Computed values

BaSrZn₂ [P4/mmm, no. 123] by HSE06 hybrid DFT (remark: doubtful: it includes the strain energy of another functional's geometry) → E_form -0.1 eV atom⁻¹
Ca₃SiO [Imma, no. 74] by DFT-LDA (remark: doubtful: it includes the strain energy of another functional's geometry) → E_form -1.7 eV atom⁻¹
ZnMoN₂ [P6₃/mmc, no. 194] by PET-MAD-S 1.6+D3(BJ) (machine-learned potential) → E_form -0.5 eV atom⁻¹
K2Li2ThO4 [C2/m] by HSE06 hybrid DFT → E_form -2.4 eV atom⁻¹